First-principles data

GGA-PBEsol predicts that the Ni-Ag-In compound NiAgIn4 (space group No. 123) has a bulk modulus of 75 GPa.

r²SCAN+SOC gives ordered K0.5Na0.5SnBi (space group No. 99) a density of states within about 0.2 eV of the Fermi level of 0.428 states/eV per atom.

MACE-MPA-0 (machine-learned potential) predicts that Zn3BN3 (space group No. 123) has a volume of 10.9 Å³/atom.

PET-OMat-S (machine-learned potential) gives the Nb-Pt-Ag compound NbPtAg4 (space group No. 216) (remark: without LO-TO splitting) a highest zone-center phonon frequency of 316 cm-1.